First-principles data

- amorphous In2O3, In atom (bonded to 5 O at 2.08 to 2.24 Å), defect-free, quenched sample 4: LAK on r2SCAN geometries (remark: such values missed their lab check, which had only other elements; a learned potential made the glass; the sign means little, as η is near 1) ¹¹⁵In quadrupolar coupling constant C_Q 112 MHz
- the aqueous reaction HF + Si(NH2)3(SiH3) → SiF(NH2)3 + SiH4, undissociated molecules at 1 mol/L in pure water, no explicit solvent: LC-ωPBE-D3(BJ)/SMD//B3LYP-D4 (remark: checked against only a few measurements; the continuum hydrates HF too weakly) reaction free energy at 25 °C -159.7 kJ mol⁻¹
- cleavage of hydrogen from surface-bound AlH2(CH3), with AlH(CH3) and H both staying adsorbed, on Al3Ti(110) terminated by aluminum: optB88-vdW//rev-vdW-DF2 (remark: the same calculation in rev-vdW-DF2 missed its lab check) activation energy from the adsorbed reactant 0.43 eV, apparent activation barrier, referenced to the gas-phase reactant -1.48 eV
- gaseous Au(CO), name: carbonylgold: binary-encounter-Bethe (BEB) theory on Hartree-Fock orbitals with an ωB97M-V threshold (remark: not checked against measurements; Hartree-Fock's electronic state may differ from DFT's) electron-impact total ionization cross section (TICS) at 50 eV 7.76 Å², electron-impact total ionization cross section (TICS) at 70 eV 8.32 Å², electron-impact total ionization cross section (TICS) at 100 eV 8.30 Å², electron-impact total ionization cross section (TICS) at 200 eV 6.94 Å², electron-impact total ionization cross section (TICS) at 500 eV 4.29 Å², electron-impact total ionization cross section (TICS) at 1000 eV 2.66 Å²
- gaseous FeH2(CO), name: carbonyldihydridoiron: B2GP-PLYP-D3(BJ)//ωB97X-D3(BJ) (remark: not checked against measurements; spin-contaminated) VDE (anion) 1.80 eV
- La-Ta co-doped m-HfO2 (P21/c), 3.12 cat% La and 3.12 cat% Ta, stress-free, one quasi-random Hf30LaTaO64 cell: r2SCAN mean static relative permittivity at constant strain 18.4, lowest principal clamped static permittivity ε^S 15.1, median principal value of the static relative permittivity tensor, constant strain 19.2, largest principal low-frequency dielectric constant, clamped (fixed strain) 21.1
- (In, Ta) co-doped rutile TiO2 with 2 In and 2 Ta on Ti sites in 8 formula units, lowest arrangement found, stress-free, space group Ima2, the ideal rutile cell's axes a ≤ b: PBEsol (remark: not checked against measurements) cell parameter a 4.724 Å, lattice parameter b 4.724 Å, lattice parameter c 3.062 Å, volume per f.u. 34.15 Å3, greatest deviation of any interaxial angle from 90° 1.9 deg
- amorphous InGaZnO_x (In/Ga/Zn molar ratio 1/3/6), O atom (neighbours Ga at 1.82 Å (which has 3 O), Zn at 1.97 Å (5 O), In at 2.04 Å (5 O); 3.41 Å from the defect) at an O vacancy holding one H (charge 0; as H on metal; the missing O was bonded to 1 In, 2 Ga and 1 Zn; nearest metals Ga at 1.7 Å, Ga at 1.9 Å, Zn at 1.9 Å, In at 2.6 Å and Ga at 3.2 Å): r2SCAN (remark: a learned potential made the glass; this form is never the stable one in HSE06) s-projected atomic spin population (PAW sphere) 0.003 electrons, p spin population ρp inside the atom's PAW sphere 0.058 electrons
- gas-phase ion-pair formation e⁻ + Al(SiMe3)Cl → Al(SiMe3)⁺ + Cl⁻ + e⁻: r2SCAN-D4//ωB97X-D3(BJ) (remark: not checked against measurements) minimum energy thermochemically required for the reaction at 0 K 7.13 eV
- gas-phase dissociation BCl3(NHMe2)⁺ (in loosely held pieces) → BCl2(NHMe2)⁺ + Cl: ωB97M-V//ωB97X-D3(BJ) (remark: not checked against measurements) energy of dissociation at 0 K 0.98 eV
- polar o-Hf0.5Zr0.5O2 co-doped on the cation sublattice with Ga (12.5%) and Ta (12.5%), stress-free, one quasi-random Hf12Zr12Ga4Ta4O64 cell, single domain, axis 1 the long one and 3 along the polarization as counted from fluorite: HSE06 (remark: not checked against measurements; the polar phase is strongly distorted; uncertain, as one strain is very soft; functionals disagree widely) piezoelectric strain constant d33 -6.8 pm/V
- SiH2(NEt2)2 adsorbed on α-quartz SiO2(0001) with 9.7 geminal silanols per nm², coverage 0.70 per nm², intact: r2SCAN+rVV10 E_def(surface) 0.40 eV, ΔE_def of the adsorbate 0.15 eV, interaction energy between the deformed adsorbate and the deformed surface -1.34 eV, change in nonlocal dispersion energy on adsorption -0.45 eV